DFT results

At the anisotropic Eliashberg theory in PBEsol level, Pb3Bi (#221) (mu star: 0.09) shows a superconducting transition temperature from anisotropic Eliashberg theory of 7.8 K. As measured, Pb0.75Bi0.25 (alloy, amorphous) has a superconducting temperature of 6.9 K (film).